{"formula": "MnFeCo3PtNi2", "sg": "P2/m", "case": "+1.2% biaxial strain in the (001) plane", "xc": "r2SCAN", "magnetic moment [Bohr magnetons per atom]": 1.7}